Simulation summary

At the PBE level, a (100) film of CoAl6 (about 9 Å thick ({310} on the underlying cubic axes), with Cu for the outermost Al) shows a mean NN distance of 2.500 Å, a thickness t measured between outermost atomic centres of 6.634 Å and a minimum distance d_min from a substitution site to any atom in the rest of the slab of 2.489 Å.
According to PBE+D3(BJ), an atomically thin sheet of NbS₅SeW₂ [Cm] (2 layers thick) has a mean NN distance of 2.428 Å, a thickness t measured between outermost atomic centres of 9.349 Å and an avg. interlayer spacing of 6.021 Å.